{"formula": "Ce2MnN2Cl2", "sg": "#139", "xc": "PBEsol", "lattice parameter a [Å]": 3.732, "lattice constant c [Å]": 16.11, "mass density [g/cm3]": 6.423, "⟨d_NN⟩ [Å]": 2.369}
{"formula": "ordered Sr0.5Ca0.5TiO3", "sg": "#121", "case": "(001) in-plane biaxial strain of -3%", "xc": "PBEsol", "lattice parameter a [Å]": 5.245, "lattice constant c [Å]": 7.982, "mass density [g/cm3]": 4.830, "⟨d_NN⟩ [Å]": 2.033, "distance from oxygen to the closest atom in its first coordination shell [Å]": 1.906, "longest center-to-vertex distance in the O coordination polyhedron [Å]": 1.996}
{"formula": "Sb2Fe4O9", "sg": "#9", "xc": "PBE+U", "lattice parameter a [Å]": 9.287, "b-axis lattice constant [Å]": 5.326, "lattice constant c [Å]": 14.33, "conventional unit cell angle β [degrees]": 91.20}
{"formula": "ordered Cd0.5Hg0.5S0.5Se0.5", "sg": "#156", "case": "-1.5% [11-20] uniaxial strain", "xc": "PBE", "lattice parameter a [Å]": 4.321, "lattice constant c [Å]": 7.078, "mass density [g/cm3]": 6.223, "⟨d_NN⟩ [Å]": 2.616, "distance from selenium to the closest atom in its first coordination shell [Å]": 2.679, "longest center-to-vertex distance in the Se coordination polyhedron [Å]": 2.700}